Computed values

With rev-vdW-DF2, we obtain for HCO(ads) on (CH3)3CN-precovered Mo(110) with a (CH3)3CN areal density of 2.9 × 10^14 cm⁻² (periodic surface cell of 1.75 square nanometres) a net Bader charge on the adsorbate of -1.19 e, a work function change on adsorption of 0.08 eV and a highest harmonic wavenumber of the adsorbate of 2937 cm-1.

With PBE0-D3(BJ)/SMD//B3LYP-D4 with 12 explicit outer waters, we obtain for the aqueous equilibrium [Mn(C2H3N3)(H2O)5]²⁺ + C2H3N3 ⇌ [Mn(C2H3N3)2(H2O)4]²⁺ + H2O (ligand, in any protonation state: 1,2,4-triazole) (remark: the same calculation in ωB97M-V/SMD missed its lab check; the method's mean absolute error on like measurements is 3.3 log units) a log10 of the binding constant at 25 °C of -0.2.

With r²SCAN, we obtain for the point defect V_Ti in tetragonal strontium titanate (N↑ − N↓ equivalent to 1 μB at q = -1 and 0 μB at q = -2, higher-lying local minimum at q = -1) (remark: one charge is never the lowest (negative U); one charge would lose its carrier to a band; depends on the cell's size; may include a distortion of the host itself; from an extrapolated curve; such barriers missed their lab check, and real ones can be far lower) a Marcus capture barrier (electron capture at charge -1) of 0.33 eV, a classical capture barrier from the configuration-coordinate curves (hole capture at charge -2) of 0.32 eV and a Marcus capture barrier (hole capture at charge -2) of 0.35 eV.

With PW6B95-D3(BJ)//ωB97X-D3(BJ), we obtain for the homogeneous gas-phase protolytic reaction between Si(CH3)(OH)3 and H2O producing Si(OH)4 and CH4 a reaction enthalpy at 298 K of -115.2 kJ/mol.

Calculations on Tc on Ga's site in wurtzite GaN [P63mc] (charge +1, spin 1/2, about Cs symmetry, nucleus: Ga with 4 N at 1.93 to 1.99 Å, 3.21 Å from the atom with the most spin, mean of 2 alike) with HSE06 (remark: the isotropic part lacks core polarization) yield a principal ⁶⁹Ga hyperfine value (smallest in size) of 65.2 MHz, a principal ⁶⁹Ga hyperfine value (middle in size) of 65.6 MHz and a principal ⁶⁹Ga hyperfine value (largest in size) of 81.4 MHz.

With PBEsol at r2SCAN's lattice, we obtain for N_O-N_O in monoclinic zirconia (charge +1, at a 3-fold site of O, C1 symmetry, local vibrational mode: the only one, mainly a stretch of N-N) (remark: its lab check passed, but had no case like this) a harmonic wavenumber of 1168 cm-1.

With r2SCAN on HSE06 geometries, we obtain for S_O-C_O in monoclinic hafnium oxide (charge +1, spin 1/2, on the O site with 3 Hf at a mean 2.08 Å and the O site with 3 Hf at a mean 2.08 Å, about C1 symmetry, nucleus: C with 1 S at 1.72 Å and 3 Hf at 2.20 to 2.37 Å, part of the defect and with the most spin) a net spin on the atom (in its Voronoi cell) of 0.623 electrons.

With r²SCAN, we obtain for a free-standing 2 nm thick (101) film of zirconium trialuminide [I4/mmm] (D0₂₃, 41 atomic layers, symmetric Al termination, cleaved 0.49 Å above the next Al plane) a relaxed interlayer spacing (layers 1 and 2 from the top) of 0.572 Å, a relaxed interlayer spacing (layers 2 and 3 from the top) of 0.512 Å and a relaxed interlayer spacing (layers 3 and 4 from the top) of 0.325 Å.

Calculations on the elementary step Al(CH3)I* → Al(CH3)* + I* on the Al/Cu-terminated η2-CuAl(001) surface, with cell axes ordered b < c < a with harmonic transition-state theory on optB88-vdW//rev-vdW-DF2 (remark: the same calculation in rev-vdW-DF2 missed its lab check on barriers; the saddle has no imaginary mode on a rigid slab) yield a log10 of the forward rate constant in s⁻¹ (200 °C) of 10.0, a log10 of the forward rate constant in s⁻¹ (300 °C) of 10.4, a log10 of the forward rate constant in s⁻¹ (400 °C) of 10.7 and a log10 of the backward rate constant in s⁻¹ (300 °C, per site at unit coverages) of 9.2.

Calculations on an ordered monolayer of the alcohol C10H5F17O (R-OH → RO* + ½ H2, R = 1H,1H,2H,2H-perfluorodecyl) on clean Ru(0001) single-crystal surface (grafting density 3.17 molecules/nm², 2 per simulation cell) with rev-vdW-DF2 (remark: this kind of calculation missed its lab check) yield a monolayer thickness (from the uncoated surface's top atom to the molecules', not counting H) of 13.0 Å.

With PBEsol on HSE06 geometries, we obtain for Na on Mg's site next to Na on Mg's site in MgO [Fm-3m] (charge -1, spin 1/2, about C2v symmetry, nucleus: Mg with 6 O at 2.09 to 2.11 Å, 3.43 Å from the atom with the most spin, mean of 2 alike) (remark: HSE06, which gave the structure, may spread the hole too far; the isotropic part lacks core polarization) an isotropic ²⁵Mg hyperfine coupling a of 0.70 MHz and an axial ²⁵Mg hyperfine coupling b (A∥ = a + 2b) of -0.07 MHz.

With r2SCAN+rVV10//rev-vdW-DF2, we obtain for the reaction CH4* → CH3* + H* on Si-terminated NiSi2(111) precovered with 5.2 CH3 per nm² (periodic surface cell of 1.15 square nanometres) (remark: the same calculation in rev-vdW-DF2 missed its lab check on clean surfaces' barriers) an activation barrier from the adsorbed reactant of 1.65 eV, a reverse activation barrier from the separately adsorbed products of 1.94 eV, an energy of the transition state relative to the gas-phase reactant of 1.50 eV and an energy of the transition state less that on the clean surface, both relative to the gas of 0.04 eV.